We ran r2SCAN+rVV10 on K3ZrSe3 (#12) and found that its average Bader volume per K atom is 23.7 Å^3, its average Bader volume per Zr atom is 18.6 Å^3 and its average Bader volume per Se atom is 48.1 Å^3.
When LaPtSn2 (Cmcm) is calculated with DFT (r2SCAN), the average Bader volume per La atom is 23.5 Å^3, the average Bader volume per Pt atom is 26.1 Å^3 and the average Bader volume per Sn atom is 24.9 Å^3.
We ran DFT (r2SCAN) on Li2MgRuO4 (#10) and found that its average Bader volume per Li atom is 3.0 Å^3, its average Bader volume per Mg atom is 4.4 Å^3, its average Bader volume per Ru atom is 10.7 Å^3 and its average Bader volume per O atom is 13.2 Å^3.
When TaRu2Zn (#123) is calculated with DFT (r2SCAN), the average Bader volume per Ta atom is 12.5 Å^3, the average Bader volume per Ru atom is 17.1 Å^3 and the average Bader volume per Zn atom is 11.3 Å^3.
When Bi2HfS5 (#63) is calculated with r2SCAN+rVV10, the average Bader volume per Bi atom is 22.3 Å^3, the average Bader volume per Hf atom is 13.0 Å^3 and the average Bader volume per S atom is 31.5 Å^3.
We ran r2SCAN+rVV10 on V2O3(SeO3)2 (#14) and found that its average Bader volume per V atom is 6.8 Å^3, its average Bader volume per Se atom is 14.0 Å^3 and its average Bader volume per O atom is 14.1 Å^3.
We ran DFT (r2SCAN) on Ag4O2N2S (#33) and found that its average Bader volume per Ag atom is 20.0 Å^3, its average Bader volume per O atom is 14.5 Å^3, its average Bader volume per N atom is 11.0 Å^3 and its average Bader volume per S atom is 4.4 Å^3.
We ran r2SCAN+rVV10 on RbVS2 (#15) and found that its average Bader volume per Rb atom is 28.6 Å^3, its average Bader volume per V atom is 11.3 Å^3 and its average Bader volume per S atom is 34.5 Å^3.